First-principles data

elpasolite Cs₂NaInBr₆; PET-OMat-S (machine-learned potential); average volume per atom: 36.7 Å³ per atom
CsNdS₂ [P6₃/mmc], at 2 GPa; SOGGA (remark: doubtful: the run may have ended in a false, metastable or unconverged electronic or spin state); largest local magnetic moment (spin contribution): 2.873 μ_B
TaPdSi [Pnma]; GGA-PBEsol (remark: without LO-TO splitting); highest optical phonon frequency at Γ: 403 1/cm
hexagonal gallium(II) sulfide, +3% uniaxial strain along [11-20]; rVV10; calculated energy band gap: 0.80 eV [measured: unstrained GaS (P63/mmc): band gap = 2.5 eV]
Sr₂MgBi₂ [Cmc2₁]; PBEsol+D3 (remark: doubtful: it includes the strain energy of another functional's geometry); E_form: -0.83 eV/atom
Rb₂HgSiSe₄ [I4̄2m]; GGA-PBEsol; Hill-averaged shear modulus G_H: 9.93 GPa; Young's modulus (Voigt–Reuss–Hill average): 25.95 GPa; elastic constant C11: 37.51 GPa; elastic constant C12: 12.90 GPa; elastic constant C13: 8.85 GPa
CsZnAs [C2/m], at 4 GPa; r2SCAN0; calculated minimum direct band gap: 2.682 eV
Y₂O₃ (yttrium oxide) [R3̄c]; HSE06+BSE; lowest direct exciton binding energy: 0.546 eV; optical gap (lowest bright exciton): 5.636 eV; real part of the complex refractive index at 589 nm with excitonic effects: 2.057 [measured: Y2O3 (cubic C-type (bixbyite), Ia-3): refractive index = 1.89 (at 1050 nm)]
BiSeBr (bismuth selenobromide) [R3m]; PBEsol+D3(BJ); calculated energy band gap: 1.19 eV [measured: BiSeBr (Pnma): optical gap = 1.54 eV (light polarised E perpendicular to c)]
Ru₅Ge [P2/m], +1% uniaxial strain along [010]; HSE; electronic density of states near the Fermi level (within about 0.2 eV): 0.717 states/eV per atom; strain-induced change in total energy: 1.059 meV/atom; uniaxial tensile stress (negative in compression): 2.705 GPa
CdAl₂SeTe₃ [P1]; GGA-PBEsol; lowest optical phonon frequency at Γ (imaginary shown as negative): 51.68 1/cm; one-third of the trace of the high-frequency dielectric tensor: 7.988; static refractive index n(0) averaged over directions: 2.826
ZrSnS₂Se₂ [P3̄m1]; r2SCAN+rVV10; electron band mass: 0.43 mₑ